Relaxed structures from a DFT study of CH3CCHCCH3 adsorbed on Al/Cu-terminated θ-CuAl2(101)

They can include metastable forms and reference structures, such as a clean host or a free molecule. Learned potentials proposed many of the starting structures, and made any amorphous part.

A slab (Al48C5Cu24H7), relaxed in rev-vdW-DF2 with the first 30 atoms held:
84
Lattice="12.0884 0 0 -3.0221 11.6434 0 0 0 22.5" pbc="T T F"
Al 3.979 2.763 6
Al 10.023 2.763 6
Al 0.957 6.644 6
Al 7.001 6.644 6
Al -2.065 10.525 6
Al 3.979 10.525 6
Cu 0 1.254 6.348
Cu 6.044 1.254 6.348
Cu 3.022 5.135 6.348
Cu 9.066 5.135 6.348
Cu 0 9.016 6.348
Cu 6.044 9.016 6.348
Al 0.957 3.626 6.696
Al 7.001 3.626 6.696
Al 3.979 7.507 6.696
Al 10.023 7.507 6.696
Al 0.957 11.388 6.696
Al 7.001 11.388 6.696
Al 2.065 1.235 7.896
Al 8.11 1.235 7.896
Al -0.957 5.116 7.896
Al 5.088 5.116 7.896
Al 2.065 8.997 7.896
Al 8.11 8.997 7.896
Cu 3.022 3.607 8.244
Cu 9.066 3.607 8.244
Cu 0 7.488 8.244
Cu 6.044 7.488 8.244
Cu 3.022 11.369 8.244
Cu 9.066 11.369 8.244
Al 5.045 2.08 8.575
Al 11.142 2.085 8.613
Al 2.051 5.983 8.586
Al 8.08 5.963 8.582
Al -0.971 9.846 8.59
Al 5.07 9.835 8.625
Al 7 3.557 9.743
Al 10.041 7.452 9.7
Al 0.988 3.605 9.757
Al 3.987 7.442 9.769
Al 0.961 11.339 9.788
Al 7.014 11.309 9.78
Cu 9.049 2.038 10.112
Cu -0.015 5.939 10.144
Cu 6.02 5.917 10.136
Cu 2.992 2.069 10.192
Cu 2.978 9.799 10.156
Cu 9.074 9.814 10.229
Al 1.092 0.429 10.378
Al 7.072 0.456 10.514
Al 3.975 4.377 10.528
Al 10.033 4.411 10.458
Al 0.867 8.293 10.534
Al 6.99 8.282 10.546
Al 5.13 2.008 11.548
Al 2.016 5.884 11.649
Al 10.959 2.098 11.681
Al 8.045 5.812 11.651
Al 5.083 9.775 11.706
Cu 9.084 8.045 11.916
Cu 9.136 0.409 12.045
Cu 0.027 4.307 12.007
Cu 6.071 4.299 12.035
Cu 3.039 8.18 12.032
Cu 3.171 0.468 12.095
Al -1.178 9.846 12.149
Al 1.445 2.334 12.321
Al 7.764 2.528 12.342
Al 4.686 6.391 12.342
Al 1.648 10.226 12.349
Al -1.321 6.375 12.361
Al 8.428 11.145 12.354
C 2.179 1.224 13.828
C -2.279 10.7 13.78
H 3.623 2.823 14.272
H 8.668 8.894 14.324
C 1.582 0.07 14.355
C 3.057 2.029 14.786
C 9.252 9.701 14.804
H 3.794 1.386 15.296
H -2.03 9.206 15.373
H -1.169 11.514 15.412
H 8.583 10.194 15.53
H 2.446 2.523 15.562

A slab (Al48C5Cu24H7), relaxed in rev-vdW-DF2 with the first 30 atoms held:
84
Lattice="12.0884 0 0 -3.0221 11.6434 0 0 0 22.5" pbc="T T F"
Al 3.979 2.763 6
Al 10.023 2.763 6
Al 0.957 6.644 6
Al 7.001 6.644 6
Al -2.065 10.525 6
Al 3.979 10.525 6
Cu 0 1.254 6.348
Cu 6.044 1.254 6.348
Cu 3.022 5.135 6.348
Cu 9.066 5.135 6.348
Cu 0 9.016 6.348
Cu 6.044 9.016 6.348
Al 0.957 3.626 6.696
Al 7.001 3.626 6.696
Al 3.979 7.507 6.696
Al 10.023 7.507 6.696
Al 0.957 11.388 6.696
Al 7.001 11.388 6.696
Al 2.065 1.235 7.896
Al 8.11 1.235 7.896
Al -0.957 5.116 7.896
Al 5.088 5.116 7.896
Al 2.065 8.997 7.896
Al 8.11 8.997 7.896
Cu 3.022 3.607 8.244
Cu 9.066 3.607 8.244
Cu 0 7.488 8.244
Cu 6.044 7.488 8.244
Cu 3.022 11.369 8.244
Cu 9.066 11.369 8.244
Al 5.047 2.083 8.594
Al 11.144 2.094 8.606
Al 2.021 5.943 8.607
Al 8.097 5.962 8.59
Al -0.964 9.849 8.589
Al 5.063 9.84 8.58
Al 7.004 3.548 9.742
Al 3.979 7.453 9.715
Al 10.037 7.45 9.721
Al 0.963 11.335 9.749
Al 7.001 11.324 9.738
Al 0.977 3.585 9.856
Cu 9.051 2.037 10.139
Cu 6.029 5.916 10.121
Cu 2.989 9.791 10.135
Cu 9.043 9.798 10.115
Cu 2.989 2.06 10.174
Cu 0.007 5.892 10.224
Al 0.997 0.432 10.437
Al 6.994 0.484 10.498
Al 3.898 4.452 10.535
Al 6.985 8.283 10.476
Al 10.08 4.341 10.561
Al 0.961 8.178 10.568
Al 11.063 1.844 11.632
Al 5.036 2.009 11.611
Al 8.099 5.912 11.573
Al -1.028 9.711 11.672
Al 5.03 9.75 11.656
Al 1.997 5.921 11.906
Cu 3.066 0.365 12.025
Cu 9.039 0.402 12.025
Cu 6.067 4.32 11.996
Cu 3.068 8.2 12.025
Cu 9.026 8.223 11.991
Al 1.565 2.259 12.345
Al 7.672 2.492 12.331
Cu -0.05 4.088 12.261
Al 4.796 6.515 12.278
Al -1.251 6.644 12.263
Al 1.662 10.235 12.334
Al 7.701 10.306 12.331
C 1.511 4.94 13.586
H 3.493 3.988 13.764
C -0.964 5.463 13.828
H 9.065 4.808 14.111
C 0.261 4.952 14.274
C 2.663 4.359 14.387
C 9.916 5.203 14.695
H 3.093 5.161 15.017
H 2.349 3.545 15.065
H 0.235 4.399 15.232
H 9.553 6.139 15.153
H 10.133 4.482 15.501

A slab (Al48C5Cu24H7), relaxed in rev-vdW-DF2 with the first 30 atoms held:
84
Lattice="12.0884 0 0 -3.0221 11.6434 0 0 0 22.5" pbc="T T F"
Al 3.979 2.763 6
Al 10.023 2.763 6
Al 0.957 6.644 6
Al 7.001 6.644 6
Al -2.065 10.525 6
Al 3.979 10.525 6
Cu 0 1.254 6.348
Cu 6.044 1.254 6.348
Cu 3.022 5.135 6.348
Cu 9.066 5.135 6.348
Cu 0 9.016 6.348
Cu 6.044 9.016 6.348
Al 0.957 3.626 6.696
Al 7.001 3.626 6.696
Al 3.979 7.507 6.696
Al 10.023 7.507 6.696
Al 0.957 11.388 6.696
Al 7.001 11.388 6.696
Al 2.065 1.235 7.896
Al 8.11 1.235 7.896
Al -0.957 5.116 7.896
Al 5.088 5.116 7.896
Al 2.065 8.997 7.896
Al 8.11 8.997 7.896
Cu 3.022 3.607 8.244
Cu 9.066 3.607 8.244
Cu 0 7.488 8.244
Cu 6.044 7.488 8.244
Cu 3.022 11.369 8.244
Cu 9.066 11.369 8.244
Al 5.043 2.062 8.607
Al 11.119 2.081 8.59
Al 2.058 5.968 8.589
Al 8.085 5.959 8.58
Al 5.047 9.845 8.594
Al -0.945 9.857 8.606
Al 0.97 3.569 9.721
Al 7.001 3.572 9.714
Al 10.023 7.443 9.738
Al 3.985 7.454 9.749
Al 7.004 11.31 9.742
Al 0.977 11.347 9.856
Cu 9.051 2.035 10.121
Cu -0.023 5.917 10.115
Cu 6.011 5.91 10.135
Cu 9.051 9.799 10.139
Cu 3.029 2.011 10.225
Cu 2.989 9.822 10.174
Al 0.997 8.194 10.437
Al 6.919 0.572 10.536
Al 10.007 4.402 10.476
Al 6.994 8.247 10.498
Al 1.013 0.46 10.561
Al 3.983 4.298 10.568
Al 11.12 2.031 11.573
Al -1.025 9.607 11.632
Al 5.036 9.771 11.611
Al 1.994 5.83 11.672
Al 8.052 5.869 11.656
Al 5.018 2.041 11.907
Cu 9.088 0.439 11.996
Cu -0.041 4.343 11.991
Cu 6.09 4.319 12.025
Cu 3.067 8.127 12.025
Cu 9.039 8.164 12.025
Cu 2.973 0.206 12.261
Al 7.818 2.634 12.278
Al 1.769 2.762 12.263
Al -1.365 6.425 12.331
Al 4.684 6.354 12.334
Al 1.566 10.021 12.346
Al 7.671 10.254 12.331
C 4.532 1.063 13.588
H 6.515 0.113 13.768
C 2.055 1.578 13.826
H -0.002 0.916 14.107
C 3.281 1.071 14.274
C 5.685 0.485 14.39
C 0.847 1.313 14.691
H 6.115 1.289 15.017
H 2.349 11.316 15.07
H 3.255 0.517 15.232
H 0.481 2.248 15.15
H 1.065 0.592 15.497

A slab (Al48C5Cu24H7), relaxed in rev-vdW-DF2 with the first 30 atoms held:
84
Lattice="12.0884 0 0 -3.0221 11.6434 0 0 0 22.5" pbc="T T F"
Al 3.979 2.763 6
Al 10.023 2.763 6
Al 0.957 6.644 6
Al 7.001 6.644 6
Al -2.065 10.525 6
Al 3.979 10.525 6
Cu 0 1.254 6.348
Cu 6.044 1.254 6.348
Cu 3.022 5.135 6.348
Cu 9.066 5.135 6.348
Cu 0 9.016 6.348
Cu 6.044 9.016 6.348
Al 0.957 3.626 6.696
Al 7.001 3.626 6.696
Al 3.979 7.507 6.696
Al 10.023 7.507 6.696
Al 0.957 11.388 6.696
Al 7.001 11.388 6.696
Al 2.065 1.235 7.896
Al 8.11 1.235 7.896
Al -0.957 5.116 7.896
Al 5.088 5.116 7.896
Al 2.065 8.997 7.896
Al 8.11 8.997 7.896
Cu 3.022 3.607 8.244
Cu 9.066 3.607 8.244
Cu 0 7.488 8.244
Cu 6.044 7.488 8.244
Cu 3.022 11.369 8.244
Cu 9.066 11.369 8.244
Al 5.062 2.081 8.589
Al 11.117 2.091 8.588
Al 2.062 5.968 8.573
Al 8.086 5.953 8.603
Al -0.976 9.84 8.589
Al 5.079 9.85 8.591
Al 7.02 11.34 9.743
Al 0.939 3.597 9.775
Al 7.01 3.556 9.751
Al 10.018 7.433 9.772
Al 4.01 7.457 9.765
Al 0.962 11.338 9.761
Cu 9.053 2.04 10.129
Cu 0.005 5.94 10.12
Cu 2.976 2.047 10.16
Cu 6.069 5.94 10.205
Cu 3.031 9.823 10.159
Cu 9.063 9.784 10.166
Al 1.042 8.318 10.411
Al 0.923 0.533 10.504
Al 7.016 0.51 10.508
Al 4.025 4.331 10.498
Al 10.015 4.431 10.484
Al 7.047 8.244 10.495
Al 2.072 5.868 11.541
Al 5.081 9.763 11.646
Al 5.039 1.974 11.665
Al 11.061 2.051 11.66
Al -1.005 9.841 11.673
Al 8.118 5.767 11.791
Cu 3.026 0.445 12.042
Cu 9.094 0.444 12.027
Cu 6.041 4.271 12.035
Cu 3.059 8.206 12.048
Cu -0.109 4.425 12.114
Cu 9.154 8.193 12.083
Al -0.604 7.173 12.241
Al 1.611 2.572 12.342
Al 7.755 2.559 12.344
Al 4.672 6.383 12.341
Al 7.741 10.324 12.307
Al 1.724 10.355 12.366
C 8.834 6.745 13.477
C -0.821 5.956 13.764
H 6.79 7.459 13.894
C 9.918 6.068 14.124
C 7.679 7.084 14.428
H 1.182 5.419 14.484
C 0.148 5.505 14.847
H 7.366 6.205 15.02
H 9.649 5.635 15.11
H 7.979 7.876 15.134
H -0.132 4.526 15.271
H 0.161 6.235 15.676

A slab (Al48C5Cu24H7), relaxed in rev-vdW-DF2 with the first 30 atoms held:
84
Lattice="12.0884 0 0 -3.0221 11.6434 0 0 0 22.5" pbc="T T F"
Al 3.979 2.763 6
Al 10.023 2.763 6
Al 0.957 6.644 6
Al 7.001 6.644 6
Al -2.065 10.525 6
Al 3.979 10.525 6
Cu 0 1.254 6.348
Cu 6.044 1.254 6.348
Cu 3.022 5.135 6.348
Cu 9.066 5.135 6.348
Cu 0 9.016 6.348
Cu 6.044 9.016 6.348
Al 0.957 3.626 6.696
Al 7.001 3.626 6.696
Al 3.979 7.507 6.696
Al 10.023 7.507 6.696
Al 0.957 11.388 6.696
Al 7.001 11.388 6.696
Al 2.065 1.235 7.896
Al 8.11 1.235 7.896
Al -0.957 5.116 7.896
Al 5.088 5.116 7.896
Al 2.065 8.997 7.896
Al 8.11 8.997 7.896
Cu 3.022 3.607 8.244
Cu 9.066 3.607 8.244
Cu 0 7.488 8.244
Cu 6.044 7.488 8.244
Cu 3.022 11.369 8.244
Cu 9.066 11.369 8.244
Al 5.059 2.09 8.605
Al 11.09 2.068 8.568
Al 2.032 5.957 8.578
Al 8.097 5.972 8.618
Al -0.961 9.842 8.603
Al 5.064 9.854 8.568
Al 0.938 3.563 9.723
Al 3.981 7.458 9.736
Al 0.975 11.34 9.735
Al 6.998 11.307 9.74
Al 6.99 3.581 9.763
Al 10.055 7.434 9.773
Cu 8.979 2.024 10.11
Cu 3.012 9.809 10.127
Cu 9.082 9.798 10.142
Cu 2.99 2.068 10.154
Cu 0.019 5.888 10.182
Cu 6.017 5.938 10.167
Al 1.003 0.508 10.531
Al 6.96 0.496 10.52
Al 9.988 4.387 10.507
Al 3.893 4.538 10.502
Al 0.991 8.239 10.502
Al 7.079 8.249 10.507
Al 11.005 1.815 11.508
Al 5.092 9.756 11.616
Al 5.05 2.061 11.679
Al 8.132 5.925 11.712
Al -0.972 9.78 11.679
Cu 9.02 0.403 12.031
Cu 3.095 0.458 12.002
Cu -0.161 4.029 11.961
Cu 6.074 4.356 12.044
Al 1.893 6.095 12.031
Cu 3.111 8.262 12.013
Cu 9.159 8.2 12.062
Al 2.314 3.165 12.245
Al 7.724 2.551 12.34
Al -0.951 6.735 12.347
Al 1.714 10.322 12.327
Al 7.756 10.325 12.335
Al 4.779 6.531 12.368
C 0.617 6.022 13.624
C 0.939 3.442 13.685
H 0.694 1.274 13.913
C 0.411 4.66 14.122
H 0.739 8.077 14.407
C 0.597 2.203 14.499
C 0.718 7.039 14.772
H -0.429 2.24 14.902
H -0.222 4.59 15.029
H 1.295 2.113 15.348
H 1.65 6.876 15.344
H -0.125 6.946 15.481
